Computed values

a-InGaZnO<sub>4</sub> (cooling rate 270 K/ps), In atom (bonded to 5 O at 2.09 to 2.19 Å), defect-free, melt-quenched sample 7 by LAK on r²SCAN geometries (remark: such values missed their lab check, which had only other elements; a learned potential made the glass) -> nuclear quadrupole interaction constant C_Q(¹¹⁵In) 215 MHz